{"compound": "ZnSiAsP", "space_group": "I2_12_12_1", "system": "periodic 1/1 multilayer", "method": "HSE06", "average distance d_avg from As to the 4 nearest atoms [angstrom]": 2.397}
{"compound": "SrMg2AsP", "space_group": "Cmmm", "system": "periodic 1/1 multilayer", "method": "HSE06", "average distance d_avg from As to the 4 nearest atoms [angstrom]": 2.648}